Calculated properties

Within r2SCAN, Na₂W₃S₄ (No. 148) is found to have a magnetic moment of 0.0 μB/atom.
Ce₂Ta₂C₃ (No. 12) was studied in r2SCAN, where its volume equals 15 Å³/atom.
PdOsSbTe₃ (No. 4) was studied in r2SCAN, where its volume equals 24 Å³/atom.
Ti₄Bi₃O₂ (No. 123) (no spin) was studied in r2SCAN, where its formation energy equals -1.3 eV/atom.